DFT results

Crystal & Case & Method & Remark & Solute-induced increase in specific grain boundary resistance [fΩ m²] & RA product [fΩ m²] & ⟨R⟩, average electron reflection probability [%] & Landauer–Büttiker conductance per unit area [×10¹⁵ S/m²] \\
\hline
boron incorporated interstitially at the boundary between (101) twins in the C54 phase of TiSi$_{2}$ & 1.24 solute atoms per nm², with a the shortest axis and c the longest & r²SCAN + Landauer transport & this method missed its lab check on pure metals' clean boundaries; the solute hardly binds there; the solute's site lies off the boundary plane; may not be converged & 0.33 & 1.31 & 45.8 & 0.3489 \\
Mn substituting for Ni at the Σ3 (112)[1$\bar{1}$0] symmetric tilt grain boundary in CsCl-type NiAl & 4.98 solute atoms per nm² & LDA + Landauer transport & the same calculation in r2SCAN missed its lab check on pure metals' clean boundaries; what a magnetic solute adds depends strongly on the functional; may not be converged & 0.448 & 0.721 & 43.1 & 0.5979 \\